Simulation summary

Formula & Space group & System & Functional & Result \\
\hline
hexagonal ordered W$_{0.875}$Mo$_{0.125}$Se$_2$ & P$\bar{6}$m2 & W 4f7/2 core-level photoemission & HSE06 hybrid DFT & binding energy below the valence band edge 31.59 eV \\
tetragonal indium monoxide & I4/mmm & O 1s core-level photoemission, reference: IrO2, in space group 136 & r2SCAN meta-GGA & binding energy below the valence band edge 528.86 eV; core-level binding energy shift -1.14 eV; core-level shift excluding final-state screening -2.14 eV; core-hole screening contribution to the binding energy shift 1.00 eV \\
molybdenite (molybdenum disulfide) & P6$_3$/mmc & Mo 3d core-level photoemission, reference: molybdenum, in space group 229 & r2SCAN meta-GGA & binding energy below the valence band edge 228.71 eV; core-level binding energy shift 0.81 eV; core-level shift excluding final-state screening 0.54 eV; core-hole screening contribution to the binding energy shift 0.27 eV \\
monoclinic KMoO$_3$(IO$_3$) & P2$_1$/c & I 3d core-level photoemission, reference: PbI2, in space group 164 & r2SCAN meta-GGA & binding energy below the valence band edge 621.64 eV; core-level binding energy shift 3.94 eV; core-level shift excluding final-state screening 3.09 eV; core-hole screening contribution to the binding energy shift 0.85 eV \\
Li4TaNb3O12 & R3 & Nb 3d core level, reference: niobium, in space group 229 & r2SCAN meta-GGA & binding energy below the valence band edge 204.43 eV; core-level binding energy shift 2.13 eV; core-level shift excluding final-state screening 0.30 eV; core-hole screening contribution to the binding energy shift 1.83 eV \\
tetragonal digallium pentatelluride & I4/m & Te 3d core-level photoemission, reference: NiTe2, in space group 164 & r2SCAN meta-GGA & binding energy below the valence band edge 572.30 eV; core-level binding energy shift -0.32 eV; core-level shift excluding final-state screening -0.93 eV; core-hole screening contribution to the binding energy shift 0.61 eV \\
GaAl3N4 & Pmn21 & N 1s core level & HSE06 hybrid DFT & binding energy below the valence band edge 393.96 eV \\
InAl3Sb4 & P-43m & Al 2p core level, reference: aluminium, in space group 225 & r2SCAN meta-GGA & binding energy below the valence band edge 72.94 eV; core-level binding energy shift 0.24 eV; core-level shift excluding final-state screening -0.12 eV; core-hole screening contribution to the binding energy shift 0.36 eV \\
tetragonal Ba$_2$CuSi$_2$O$_7$ & P$\bar{4}$2$_1$m & Si 2p core-level photoemission, reference: silicon, in space group 227 & r2SCAN meta-GGA & binding energy below the valence band edge 99.69 eV; core-level binding energy shift 0.90 eV; core-level shift excluding final-state screening -1.14 eV; core-hole screening contribution to the binding energy shift 2.04 eV \\
YSc3O6 & Ia-3 & Y 3d core level, reference: yttrium, in space group 194 & r2SCAN meta-GGA & binding energy below the valence band edge 154.39 eV; core-level binding energy shift -1.41 eV; core-level shift excluding final-state screening -3.86 eV; core-hole screening contribution to the binding energy shift 2.45 eV \\
cubic zinc telluride & - & Zn 2p3/2 core-level photoemission & HSE06 hybrid DFT & binding energy below the valence band edge 1018.72 eV \\
monoclinic beryllium diphosphide & C2/c & P 2p3/2 core-level photoemission & HSE06 hybrid DFT & binding energy below the valence band edge 128.86 eV \\